Calculated properties

We ran r2SCAN on ordered Mg0.25Zn0.75S0.25Te0.5Se0.25 [Pmm2] and found that its electron band mass is 0.17 m_0.
When ordered Hf0.5Ti0.5N [Pmma] is calculated with r2SCAN+SOC, the ΔHf is -1.8 eV per atom.
We ran HSE03 on AgMgScTe3 [Cm] and found that its volume is 34 Å3/atom.
When AgAuCuTaTe4 [P222] is calculated with r2SCAN+SOC (remark: doubtful: it includes the strain energy of another functional's geometry), the ΔHf is -0.3 eV per atom.